Computed values

Compound & Case & Functional & Remark & Lower limit of log10 of the uptake rate on TiN(100) over that on Si3N4 (150 °C) & Upper limit of log10 of the uptake rate on TiN(100) over that on Si3N4 (150 °C) \\
\hline
bare TiN(100) compared with a-Si$_{3}$N$_{4}$ terminated by 4.3 NH$_{2}$ and 4.3 NH groups per nm² & initial uptake of (2,4-dimethylpentadienyl)(ethylcyclopentadienyl)ruthenium after the inhibitor pyridine (100 Pa; a layer with a one-molecule gap in each cell wherever it stays), p$_{precursor}$ = 10 Pa & transition-state theory on rev-vdW-DF2//r2SCAN+rVV10 (no better than guessing on published processes) & this method missed its lab check on sticking probabilities; first steps on ideal surfaces, not a film's selectivity; one patch of a glass that a learned potential made; the limits are for a further step that takes 1 s or no time; the slab has a lower form; this approach missed its lab check on selectivity; uptake on Si3N4 may be too low; uptake on TiN(100) may be too low & -64.4 & -57.1 \\